Computed values

Within ωB97M(2) with measured sublimation enthalpies, the reaction Co(EtCp)2(g) + 5 CH3OH(g) → Co(s) + 7 C2H4(g) + 5 HCHO(g) (remark: the same calculation in ωB97M-V missed its lab check) is found to have a reaction enthalpy at 298 K of 8.28 eV.
Within ωB97M-V with measured sublimation enthalpies and rev-vdW-DF2's formation energy of the solid, the reaction TiCpCl3(g) + 7/2 SiH3CH3(g) → TiSi2(s) + 17/6 CH3CCH(g) + 3/2 SiCl2(g) + 22/3 H2(g) (remark: this method missed its lab check) is found to have a reaction enthalpy at 298 K of 8.14 eV.
Within ωB97M-V with measured sublimation enthalpies, the reaction Ru(cymene)(chd)(g) + 5 CH3CH2OH(g) → Ru(s) + 5 CH3CHO(g) + 8 C2H4(g) (chd: 1,3-cyclohexadiene, cymene: p-cymene) (remark: this method missed its lab check) is found to have a reaction enthalpy at 298 K of 6.27 eV.